Crystal; Space group; System; Theory; Remark; Result
cubic nickel disilicide; Fm-3m; Si_Ni center; r2SCAN + dilute-defect thermodynamics with r2SCAN vibrations; "not checked against measurements; which defect holds an off-stoichiometry is unsure"; "log10 ceq (per lattice site) at 400 °C, stoichiometric composition -7.1; log10 of the equilibrium defect site fraction (per lattice site) at 400 °C, 0.2 at.% Ni excess -11.8; log10 of the equilibrium defect site fraction (per lattice site) at 400 °C, 0.2 at.% Si excess -3.7"
trigonal Ni2Al3; P-3m1; V_Al center, mult. 2, site sym. 3m.; RPBE + dilute-defect thermodynamics with r2SCAN vibrations; the same calculation in r2SCAN missed its lab check on diffusion in compounds; "log10 ceq (per lattice site) at 400 °C, stoichiometric composition -19.1; log10 of the equilibrium defect site fraction (per lattice site) at 400 °C, 0.2 at.% Al excess -19.7; log10 of the equilibrium defect site fraction (per lattice site) at 400 °C, 0.2 at.% Ni excess -18.2"
Al8Mo3; C2/m; Al vacancy, site of multiplicity 4 and symmetry m, lowest such form found, cell with β = 101°; r2SCAN + dilute-defect thermodynamics with r2SCAN vibrations; "this method missed its lab check on diffusion in compounds; uses lower magnetic states in which it wasn't relaxed"; "log10 ceq (per lattice site) at 400 °C, stoichiometric composition -15.6; log10 of the equilibrium defect site fraction (per lattice site) at 400 °C, 0.2 at.% Al excess -18.8; log10 of the equilibrium defect site fraction (per lattice site) at 400 °C, 0.2 at.% Mo excess -12.6"
orthorhombic titanium disilicide; Cmcm; Si_i center, non-split, open-site interstitial, lowest E_f of those found; RPBE + dilute-defect thermodynamics with r2SCAN vibrations; not checked against measurements; "log10 ceq (per lattice site) at 400 °C, stoichiometric composition -27.5; log10 of the equilibrium defect site fraction (per lattice site) at 400 °C, 0.2 at.% Si excess -25.7; log10 of the equilibrium defect site fraction (per lattice site) at 400 °C, 0.2 at.% Ti excess -31.0"
hexagonal Al5W; P6322; W_Al center, Wyckoff multiplicity 6, site symmetry .2.; RPBE + dilute-defect thermodynamics with r2SCAN vibrations; not checked against measurements; "log10 ceq (per lattice site) at 400 °C, stoichiometric composition -13.1; log10 of the equilibrium defect site fraction (per lattice site) at 400 °C, 0.2 at.% Al excess -19.9; log10 of the equilibrium defect site fraction (per lattice site) at 400 °C, 0.2 at.% W excess -4.6"
orthorhombic Al3Ni; Pnma; Ni_Al center, .m. site of multiplicity 4; PBEsol + dilute-defect thermodynamics with r2SCAN vibrations; not checked against measurements; "log10 ceq (per lattice site) at 400 °C, stoichiometric composition -10.6; log10 of the equilibrium defect site fraction (per lattice site) at 400 °C, 0.2 at.% Al excess -16.8; log10 of the equilibrium defect site fraction (per lattice site) at 400 °C, 0.2 at.% Ni excess -6.0"
cubic osmium monosilicide; Pm-3m; Si_i center, non-split, open-site interstitial, lowest E_f of those found; RPBE + dilute-defect thermodynamics with r2SCAN vibrations; "not checked against measurements; uses lower magnetic states in which it wasn't relaxed"; "log10 ceq (per lattice site) at 400 °C, stoichiometric composition -43.7; log10 of the equilibrium defect site fraction (per lattice site) at 400 °C, 0.2 at.% Os excess -48.4; log10 of the equilibrium defect site fraction (per lattice site) at 400 °C, 0.2 at.% Si excess -39.1"
hexagonal pentatitanium trisilicide; P63/mcm; Si_Ti center, site of multiplicity 4 and symmetry 3.2; RPBE + dilute-defect thermodynamics with r2SCAN vibrations; not checked against measurements; "log10 ceq (per lattice site) at 400 °C, stoichiometric composition -22.7; log10 of the equilibrium defect site fraction (per lattice site) at 400 °C, 0.2 at.% Si excess -9.7; log10 of the equilibrium defect site fraction (per lattice site) at 400 °C, 0.2 at.% Ti excess -30.9"
cubic trinickel silicide; Pm-3m; Si_Ni center; r2SCAN + dilute-defect thermodynamics with r2SCAN vibrations; "not checked against measurements; uses lower magnetic states in which it wasn't relaxed"; "log10 ceq (per lattice site) at 400 °C, stoichiometric composition -7.0; log10 of the equilibrium defect site fraction (per lattice site) at 400 °C, 0.2 at.% Ni excess -11.3; log10 of the equilibrium defect site fraction (per lattice site) at 400 °C, 0.2 at.% Si excess -2.7"
hexagonal vanadium disilicide; P6222; Si_i center, non-split, open-site interstitial, lowest E_f of those found; RPBE + dilute-defect thermodynamics with r2SCAN vibrations; not checked against measurements; "log10 ceq (per lattice site) at 400 °C, stoichiometric composition -30.4; log10 of the equilibrium defect site fraction (per lattice site) at 400 °C, 0.2 at.% Si excess -25.0; log10 of the equilibrium defect site fraction (per lattice site) at 400 °C, 0.2 at.% V excess -34.0"
TiSi; Pnma; Ti on Si's site; RPBE + dilute-defect thermodynamics with r2SCAN vibrations; not checked against measurements; "log10 ceq (per lattice site) at 400 °C, stoichiometric composition -22.1; log10 of the equilibrium defect site fraction (per lattice site) at 400 °C, 0.2 at.% Si excess -41.2; log10 of the equilibrium defect site fraction (per lattice site) at 400 °C, 0.2 at.% Ti excess -2.7"
cubic ScAl; Pm-3m; antisite–interstitial pair (Sc_Al + Al_i), energetically most favorable configuration among those sampled; PBEsol + dilute-defect thermodynamics with r2SCAN vibrations; not checked against measurements; "log10 ceq (per lattice site) at 400 °C, stoichiometric composition -24.6; log10 of the equilibrium defect site fraction (per lattice site) at 400 °C, 0.2 at.% Al excess -26.4; log10 of the equilibrium defect site fraction (per lattice site) at 400 °C, 0.2 at.% Sc excess -22.9"
orthorhombic calcium monosilicide; Cmcm; Si_i center, non-split, open-site interstitial, lowest E_f of those found; RPBE + dilute-defect thermodynamics with r2SCAN vibrations; not checked against measurements; "log10 ceq (per lattice site) at 400 °C, stoichiometric composition -15.1; log10 of the equilibrium defect site fraction (per lattice site) at 400 °C, 0.2 at.% Ca excess -21.4; log10 of the equilibrium defect site fraction (per lattice site) at 400 °C, 0.2 at.% Si excess -10.0"
rhombohedral Al5Mo; R-3c; V_Al center, site symmetry .2, multiplicity 18; r2SCAN + dilute-defect thermodynamics with r2SCAN vibrations; this method missed its lab check on diffusion in compounds; "log10 ceq (per lattice site) at 400 °C, stoichiometric composition -6.5; log10 of the equilibrium defect site fraction (per lattice site) at 400 °C, 0.2 at.% Al excess -7.3; log10 of the equilibrium defect site fraction (per lattice site) at 400 °C, 0.2 at.% Mo excess -4.3"
cubic Al2Ca; Fd-3m; antisite–interstitial pair (Ca_Al + Al_i), energetically most favorable configuration among those sampled; PBEsol + dilute-defect thermodynamics with r2SCAN vibrations; not checked against measurements; "log10 ceq (per lattice site) at 400 °C, stoichiometric composition -24.1; log10 of the equilibrium defect site fraction (per lattice site) at 400 °C, 0.2 at.% Al excess -28.4; log10 of the equilibrium defect site fraction (per lattice site) at 400 °C, 0.2 at.% Ca excess -19.4"
cubic trimolybdenum silicide; Pm-3n; Mo_i center, non-split, open-site interstitial, lowest E_f of those found; RPBE + dilute-defect thermodynamics with r2SCAN vibrations; not checked against measurements; "log10 ceq (per lattice site) at 400 °C, stoichiometric composition -48.1; log10 of the equilibrium defect site fraction (per lattice site) at 400 °C, 0.2 at.% Mo excess -46.0; log10 of the equilibrium defect site fraction (per lattice site) at 400 °C, 0.2 at.% Si excess -50.2"
orthorhombic Cu3Al; Pmmn; Al_i center, in an interstitial void, not split, lowest-energy such configuration found, a axis shorter than b; PBEsol + dilute-defect thermodynamics with r2SCAN vibrations; not checked against measurements; "log10 ceq (per lattice site) at 400 °C, stoichiometric composition -24.9; log10 of the equilibrium defect site fraction (per lattice site) at 400 °C, 0.2 at.% Al excess -24.5; log10 of the equilibrium defect site fraction (per lattice site) at 400 °C, 0.2 at.% Cu excess -25.3"
orthorhombic lutetium monosilicide; Cmcm; Si_i center, non-split, open-site interstitial, lowest E_f of those found; PBEsol + dilute-defect thermodynamics with r2SCAN vibrations; not checked against measurements; "log10 ceq (per lattice site) at 400 °C, stoichiometric composition -21.8; log10 of the equilibrium defect site fraction (per lattice site) at 400 °C, 0.2 at.% Lu excess -35.6; log10 of the equilibrium defect site fraction (per lattice site) at 400 °C, 0.2 at.% Si excess -14.5"
tetragonal pentatungsten trisilicide; I4/mcm; V_Si center, site of multiplicity 4 and symmetry 422; r2SCAN + dilute-defect thermodynamics with r2SCAN vibrations; this method missed its lab check on diffusion in compounds; "log10 ceq (per lattice site) at 400 °C, stoichiometric composition -7.1; log10 of the equilibrium defect site fraction (per lattice site) at 400 °C, 0.2 at.% Si excess -10.9; log10 of the equilibrium defect site fraction (per lattice site) at 400 °C, 0.2 at.% W excess -5.6"
cubic Al2Sc; Fd-3m; Al_i center, near-⟨1-11⟩ Al-Sc split interstitial on the Sc site; PBEsol + dilute-defect thermodynamics with r2SCAN vibrations; not checked against measurements; "log10 ceq (per lattice site) at 400 °C, stoichiometric composition -24.4; log10 of the equilibrium defect site fraction (per lattice site) at 400 °C, 0.2 at.% Al excess -22.1; log10 of the equilibrium defect site fraction (per lattice site) at 400 °C, 0.2 at.% Sc excess -26.7"
tetragonal Al3Hf; I4/mmm; Hf_Al center, TiAl3 prototype (D022), site multiplicity 2, site point group 4/mmm; r2SCAN + dilute-defect thermodynamics with r2SCAN vibrations; not checked against measurements; "log10 ceq (per lattice site) at 400 °C, stoichiometric composition -8.1; log10 of the equilibrium defect site fraction (per lattice site) at 400 °C, 0.2 at.% Al excess -21.1; log10 of the equilibrium defect site fraction (per lattice site) at 400 °C, 0.2 at.% Hf excess -2.7"
cubic rhodium silicide; P213; V_Si center; PBEsol + dilute-defect thermodynamics with r2SCAN vibrations; the same calculation in r2SCAN missed its lab check on diffusion in compounds; "log10 ceq (per lattice site) at 400 °C, stoichiometric composition -9.2; log10 of the equilibrium defect site fraction (per lattice site) at 400 °C, 0.2 at.% Rh excess -3.8; log10 of the equilibrium defect site fraction (per lattice site) at 400 °C, 0.2 at.% Si excess -16.0"
monoclinic CuAl; C2/m; V_Al center, 2-fold Wyckoff position with site symmetry 2/m, cell angle β = 125°; RPBE + dilute-defect thermodynamics with r2SCAN vibrations; the same calculation in r2SCAN missed its lab check on diffusion in compounds; "log10 ceq (per lattice site) at 400 °C, stoichiometric composition -6.8; log10 of the equilibrium defect site fraction (per lattice site) at 400 °C, 0.2 at.% Al excess -7.1; log10 of the equilibrium defect site fraction (per lattice site) at 400 °C, 0.2 at.% Cu excess -6.5"
tetragonal vanadium trialuminide; I4/mmm; antisite vanadium on the Al sublattice, Al3Ti-type (D0_22) structure, site symmetry -4m2, multiplicity 4; r2SCAN + dilute-defect thermodynamics with r2SCAN vibrations; "not checked against measurements; uses lower magnetic states in which it wasn't relaxed"; "log10 ceq (per lattice site) at 400 °C, stoichiometric composition -11.7; log10 of the equilibrium defect site fraction (per lattice site) at 400 °C, 0.2 at.% Al excess -21.1; log10 of the equilibrium defect site fraction (per lattice site) at 400 °C, 0.2 at.% V excess -4.5"
cubic scandium trialuminide; Pm-3m; antisite–interstitial pair (Sc_Al + Al_i), energetically most favorable configuration among those sampled; RPBE + dilute-defect thermodynamics with r2SCAN vibrations; not checked against measurements; "log10 ceq (per lattice site) at 400 °C, stoichiometric composition -24.5; log10 of the equilibrium defect site fraction (per lattice site) at 400 °C, 0.2 at.% Al excess -30.2; log10 of the equilibrium defect site fraction (per lattice site) at 400 °C, 0.2 at.% Sc excess -19.0"
orthorhombic Rh2Si; Pnma; Rh_i center, Rh-Rh dumbbell on the Rh site, approximately along ⟨010⟩; PBEsol + dilute-defect thermodynamics with r2SCAN vibrations; not checked against measurements; "log10 ceq (per lattice site) at 400 °C, stoichiometric composition -29.1; log10 of the equilibrium defect site fraction (per lattice site) at 400 °C, 0.2 at.% Rh excess -26.1; log10 of the equilibrium defect site fraction (per lattice site) at 400 °C, 0.2 at.% Si excess -33.9"
orthorhombic zirconium monosilicide; Cmcm; antisite–interstitial pair (Zr_Si + Si_i), energetically most favorable configuration among those sampled; r2SCAN + dilute-defect thermodynamics with r2SCAN vibrations; not checked against measurements; "log10 ceq (per lattice site) at 400 °C, stoichiometric composition -57.0; log10 of the equilibrium defect site fraction (per lattice site) at 400 °C, 0.2 at.% Si excess -66.9; log10 of the equilibrium defect site fraction (per lattice site) at 400 °C, 0.2 at.% Zr excess -42.9"
Al3Y; P63/mmc; interstitial Y, Y-Al dumbbell on Al's site, oriented about ⟨1-10⟩; RPBE + dilute-defect thermodynamics with r2SCAN vibrations; not checked against measurements; "log10 ceq (per lattice site) at 400 °C, stoichiometric composition -30.5; log10 of the equilibrium defect site fraction (per lattice site) at 400 °C, 0.2 at.% Al excess -36.2; log10 of the equilibrium defect site fraction (per lattice site) at 400 °C, 0.2 at.% Y excess -19.9"